W2FePt9 in P4/mmm, no. 123 / HSE06 / theoretical band gap 0.00 eV
MgCdCoAs2O8 in P1, no. 1 / HLE17 / theoretical band gap 2.21 eV